We ran r²SCAN+rVV10 on a polar o-phase (Pca21) Hf0.5Zr0.5O2 (101) film with 8 layers of metal ions and vacuum on both sides (spontaneous polarization along c, Hf and Zr on alternating atomic planes, 2 F⁻ per 37 Å² added at the positive surface with an equal number of O exchanged for F at the negative one) (remark: not checked against measurements; it may have no barrier to the lower form; only metastable) and found that its mean Bader charge of the cations in cation layer 1 from the face the polarization points toward is 2.63 e, its mean Bader charge of the cations in cation layer 2 from the face the polarization points toward is 2.67 e, its mean Bader charge of the cations in cation layer 3 from the face the polarization points toward is 2.67 e, its mean Bader charge of the cations in cation layer 4 from the face the polarization points toward is 2.67 e, its mean Bader charge of the cations in cation layer 5 from the face the polarization points toward is 2.67 e and its mean Bader charge of the cations in cation layer 6 from the face the polarization points toward is 2.67 e.

When an unsupported 5-cation-layer ZrO2 (-111) slab cleaved from the monoclinic P21/c phase (biaxial strain ε = -3%, bare surfaces) is calculated with r²SCAN+rVV10 (remark: not checked against measurements), the average Bader charge on the cations of cation plane 1, counting inwards from the surface (mean of the two sides) is 2.63 e, the average Bader charge on the cations of cation plane 2, counting inwards from the surface (mean of the two sides) is 2.67 e and the average Bader charge on the cations of cation plane 3, counting inwards from the surface (mean of the two sides) is 2.66 e.

When an unsupported (100) nanosheet comprising 8 cationic layers of t-HfO2 (P42/nmc) (orientation given for a 3.6 × 3.6 × 5.2 Å bulk cell, each surface carrying 5 adsorbed H2O per 37 Å²) is calculated with r²SCAN+rVV10 (remark: not checked against measurements; it may have no barrier to the lower form; only metastable), the average Bader charge on the cations of cation plane 1, counting inwards from the surface (mean of the two sides) is 2.67 e, the average Bader charge on the cations of cation plane 2, counting inwards from the surface (mean of the two sides) is 2.68 e, the average Bader charge on the cations of cation plane 3, counting inwards from the surface (mean of the two sides) is 2.68 e and the average Bader charge on the cations of cation plane 4, counting inwards from the surface (mean of the two sides) is 2.68 e.